PBEsol gives Co2NiSi6 [Cmmm] a heat of formation of -0.54 eV atom⁻¹. Measurements on Zn (P63/mmc) find a band gap of 0 eV (a metal, no gap). r2SCAN+D3(BJ) gives hcp zinc a calculated band gap of 0.00 eV. rev-vdW-DF2 gives L12-ordered NiPd3 (remark: doubtful) a magnetic moment per atom of 0.33 μB per atom. SevenNet-l3i5+D3(BJ) (machine-learned potential) gives titanium orthosilicate (TiSiO4) [Cmmm] (remark: without LO-TO splitting) a top zone-centre optical mode of 816 1/cm. PBEsol gives SnGeSi2O8 [P3] (under an applied pressure of 2 GPa) a V/N of 17.2 Å3/atom. PBE gives GeSi7 [P-43m] (+2% uniaxial strain along [111]) a V/N of 21.1 Å3/atom. LDA gives δ-TiH2 [Fm-3m] (remark: doubtful: the cell is unstable against strain in DFT) an elastic stiffness coefficient c11 of 135.7 GPa, an elastic stiffness coefficient c12 of 171.6 GPa and an elastic stiffness coefficient c44 of -13.82 GPa. Stillinger-Weber (force field) predicts that Hg4SeTe3 [R3m] has an elastic stiffness coefficient c44 of 13.72 GPa. PET-OMAD-S+D3(BJ) (machine-learned potential) predicts that CdZnTe2 [P3m1] has a compression modulus of 49 GPa. PBE predicts that LaCr4Al8 [I4/mmm] has a heat of formation of -0.18 eV atom⁻¹. r2SCAN gives LaRu2Cd2B [P4/mmm] (+4.5% (001) biaxial strain) a V/N of 19.3 Å3/atom. PBEsol+D3(BJ) gives In4PSb3 [Pmm2] a calculated band gap of 0.00 eV.